Simulation summary

| crystal | case | theory | remark | log10 of the rate of crossing the barrier in s⁻¹ (from the gas at 1 Torr, per free site, 100 °C) | log10 of the rate of crossing the barrier in s⁻¹ (from the gas at 1 Torr, per free site, 200 °C) | log10 of the rate of crossing the barrier in s⁻¹ (from the gas at 1 Torr, per free site, 300 °C) | log10 of the rate of crossing the barrier in s⁻¹ (from the gas at 1 Torr, per free site, 400 °C) | log10 of the rate constant of crossing the barrier in s⁻¹ (from the adsorbed state, 100 °C) | log10 of the rate constant of crossing the barrier in s⁻¹ (from the adsorbed state, 200 °C) |
|---|---|---|---|---|---|---|---|---|---|
| α-cristobalite SiO2(101) surface with 4.9 single silanol groups/nm² | reaction O-SiH2(NEt2)* + NH3 → O-SiH(NH2)(NEt2)* + H2 (co-reactant's ligand exchange; following O-H* + SiH2(NEt2)2 → O-SiH2(NEt2)* + HNEt2; the grafted Si is bonded to one O of the surface), calculated in a cell of 1.63 square nanometers | transition-state theory on HSE06-D3(BJ)//r²SCAN+rVV10 with a CCSD(T) cluster correction | r2SCAN+rVV10 missed its lab check on barriers; a higher saddle may lie on the way | -11.2 | -8.6 | -6.8 | -5.5 | -9.2 | -4.8 |